compound	space group	system	theory	remark	result
BaNbNiAs₂	I-4m2, tetragonal	neutral interstitial Ni, 25-atom cell	HSE12s	-	density of states N(E) averaged over approximately EF ± 0.4 eV 0.263 states/eV per atom
YAsS	Pnma	(010) surface, 7.5 Å film	SCAN+rVV10	-	electron affinity χ 4.5 eV
Mg₃CdZn₂O₆	C222, orthorhombic	neutral vacant Zn site, 48-atom cell	HSE06	-	computed width of the largest electronic gap close to EF 2.020 eV; computed energy of the lowest unoccupied state relative to the highest occupied state 0.509 eV; total spin magnetic moment of the cell 2 μB; largest atomic spin magnetic moment 0.614 μB
LuCuCoP₂	I-4m2, tetragonal	(1 0 0) slab, 7.5 Å film	r2SCAN	-	surface formation energy 1.6 J/m²
Ag₁₄InSn	P4/mmm, tetragonal	neutral vacant Ag site (site 1 of 5), 32-atom cell	r2SCAN	-	density of states N(E) averaged over approximately EF ± 0.4 eV 0.290 states/eV per atom
Sc₃Ru₂In₃	P31m, trigonal	neutral In-on-Sc antisite, 24-atom cell, from the pure elements	optPBE-vdW	doubtful: it includes the strain energy of another functional's geometry	formation energy E_f 1.4 eV
La₂Rh₄GaAs₃	C222, orthorhombic	Pd on the Rh site (site 2 of 3), 1 in 12	WC	-	density of states N(E) averaged over approximately EF ± 0.4 eV 0.655 states/eV per atom
Heusler VRu₂Ga	-	neutral vanadium-on-Ga antisite, 32-atom cell, from the pure elements	PET-MAD-S 1.6 (machine-learned potential)	-	formation energy E_f 0.8 eV
Ta₄Al₃	P6/mmm, hexagonal	neutral Ta-on-Al antisite, 28-atom cell	r2SCAN	-	average nearest-neighbor outward relaxation at the defect site -0.004 Å; maximum displacement of a host atom from its unrelaxed position 0.041 Å
Ca₂Ir₃ZnGa₄	P-4m2, tetragonal	-	r2SCAN	-	density of states N(E) averaged over approximately EF ± 0.4 eV 0.433 states/eV per atom
TiV₄Mo	Cmmm, orthorhombic	-	PBEsol	-	bulk modulus K 190 GPa
Ir₂AuTe₄	Fd-3m, cubic	neutral vacant Ir site, 56-atom cell	optB86b-vdW	-	density of states N(E) averaged over approximately EF ± 0.4 eV 0.439 states/eV per atom
Ga₃Al₂P₄Sb	Cm, monoclinic	-	PET-MAD-S 1.6 (machine-learned potential)	-	bulk modulus K 72 GPa
CoPt₃Cu₃Ni	C2, monoclinic	-	r2SCAN	-	volume 13 Å^3/atom
Ag₂GeS₃	Imm2, orthorhombic	(0 1 0) slab, 11.6 Å film	HSE06	-	electron affinity χ 4.6 eV
In₂Ga₅P₃Sb₄	P1, triclinic	Si on the Ga site (site 3 of 5), 1 in 15	HSE06	doubtful	ΔE_sub 1.6 eV
MgHgZn2Te3Se	Cm	-	HSE06	-	average distance between Se and its 4 nearest neighbours 2.577 Å; average distance between Te and its 4 nearest neighbours 2.733 Å
delafossite AgInO2	R-3m	Ir substituting for In, 1 in 7	HSE06	-	computed energy of the lowest unoccupied state relative to the highest occupied state 0.972 eV
RbCsAu₄AsP	F222, orthorhombic	-	PBEsol	-	median optical excitation energy 2.089 eV; mixing enthalpy with respect to I-4m2 RbCsAu₄P₂ and I-4m2 RbCsAu₄As₂ 0.124 meV/atom
trirutile ZnTa₂O₆	-	(0 0 1) slab, 9.2 Å film	OFR2	-	valence band maximum below the vacuum level 7.6 eV
VNiGa	I4mm, tetragonal	(1 1 0) slab, 3.8 Å film	r2SCAN	-	density of states N(E) averaged over approximately EF ± 0.2 eV 0.984 states/eV per atom
ordered Hf₀.₆Zr₀.₄C	I4/mmm, tetragonal	(1 1 0) slab, 9.3 Å film	r2SCAN	-	vacuum work function 4.0 eV
La₂PdPtGa₄Al₈	I4/mmm, tetragonal	-	PBEsol+SOC	-	density of states N(E) averaged over approximately EF ± 0.4 eV 0.222 states/eV per atom; mixing enthalpy with respect to P4/mmm LaPdGa₂Al₄ and P4/mmm LaPtGa₂Al₄ 1.647 meV/atom
Sr₂TiPd₃As₄	P-4m2, tetragonal	-	PBEsol	-	bulk modulus K 97 GPa
Ge₃C	R-3m, rhombohedral	(11-20) slab, 3.6 Å film	MACE-MPA-0 (machine-learned potential)	-	surface formation energy 0.4 J/m²
ZrPt2S6	C2/m	-	HSE06+D3	-	computed band gap 1.9 eV
Cd₂ZnO₃	Imm2, orthorhombic	-	r2SCAN+D4	-	heat of formation -1.3 eV atom⁻¹
Bi3Se4	R-3m	S substituting for Se (6-fold site), 1 in 16	PET-MAD-S 1.6 (machine-learned potential)	doubtful: it includes the strain energy of another functional's geometry	ΔE_sub 0.0 eV
YSc₂GaO	Cmcm, orthorhombic	-	LDA	doubtful: it includes the strain energy of another functional's geometry	heat of formation -1.7 eV atom⁻¹
ordered In₀.₂₅Ga₀.₇₅Sb	Pm, monoclinic	neutral vacant Ga site (site 2 of 3), 32-atom cell	r2SCAN	-	average nearest-neighbor outward relaxation at the defect site -0.245 Å; maximum displacement of a host atom from its unrelaxed position 0.363 Å
Ir4Ru5	I4/mmm	-	AM05	doubtful: it includes the strain energy of another functional's geometry	heat of formation 0.0 eV atom⁻¹
double perovskite Sr₂CoOsO₆	I4/m, tetragonal	-	PBEsol	-	computed band gap 0.0 eV